Calculated properties

compound & space group & measured & functional & result \\
\hline
antiperovskite Sc$_{3}$PbB & - & - & DFT-r2SCAN & mass density 5.75 g/cm³; decomposition energy (negative if stable) -39 meV atom⁻¹; cohesion energy 4.85 eV atom⁻¹; total DOS at the Fermi energy 0.22 per eV per atom \\
Sr2LaP2 & P-3m1 & - & r2SCAN+rVV10 & mass density 3.48 g/cm³; decomposition energy (negative if stable) 63 meV atom⁻¹; cohesion energy 4.36 eV atom⁻¹; total DOS at the Fermi energy 0.25 per eV per atom \\
RbSe & P63/m & - & DFT-r2SCAN & mass density 3.60 g/cm³; decomposition energy (negative if stable) 42 meV atom⁻¹; cohesion energy 2.70 eV atom⁻¹; total DOS at the Fermi energy 0.51 per eV per atom \\
trigonal InGeP & P3m1 & - & DFT-r2SCAN & mass density 4.86 g/cm³; decomposition energy (negative if stable) 35 meV atom⁻¹; cohesion energy 3.44 eV atom⁻¹ \\
tetragonal LaIr$_{5}$Pd$_{2}$Ga$_{9}$ & I4mm & - & DFT-r2SCAN & mass density 12.11 g/cm³; decomposition energy (negative if stable) 95 meV atom⁻¹; cohesion energy 4.86 eV atom⁻¹; total DOS at the Fermi energy 0.30 per eV per atom \\
rhombohedral Li$_{2}$WO$_{3}$(TeO$_{3}$) & R3 & Li2WO3(TeO3) (P21/c): density = 5.729 g/cm³ (calculated from unit cell) & DFT-r2SCAN & mass density 5.74 g/cm³ \\
orthorhombic SnSO$_{4}$ (tin(II) sulfate) & Pnma & density = 4.21 g/cm³ (experimental, not X-ray) & r2SCAN+rVV10 & mass density 4.31 g/cm³; decomposition energy (negative if stable) 54 meV atom⁻¹; cohesion energy 4.51 eV atom⁻¹ \\
NbGe2 & P6222 & density = 8.2 g/cm³ (CrSi2 type, x-ray density) & DFT-r2SCAN & mass density 8.15 g/cm³; decomposition energy (negative if stable) -33 meV atom⁻¹; cohesion energy 5.06 eV atom⁻¹; total DOS at the Fermi energy 0.47 per eV per atom \\